Calculated properties

1. Co2 O6 Sc1 Ta1 [R3, #146]: DFT-PBEsol energy of formation -2.18 eV/atom
2. HgAt2 [I-42d]: DFT-r2SCAN energy of formation -0.53 eV/atom
3. In1 Sc2 Zr1 [P4/mmm, #123]: DFT-HSE06 energy of formation -0.30 eV/atom
4. MgAu2CoC [P4/mmm]: MS2 energy of formation 0.31 eV/atom
5. Be3 Hg2 S1 Se4 [R3m, #160]: PET-MAD-S 1.6 (machine-learned potential) energy of formation -0.59 eV/atom
6. Pb2SnSiAs4 [I-42m]: PET-MAD-S 1.6 (machine-learned potential) energy of formation 0.12 eV/atom
7. C1 Mo1 Si2 W1 Y2 [Cm, #8]: DFT (LDA) (remark: doubtful: it includes the strain energy of another functional's geometry) energy of formation -0.64 eV/atom
8. Fe1 Ni1 P1 [P-62m, #189]: BEEF-vdW energy of formation -0.44 eV/atom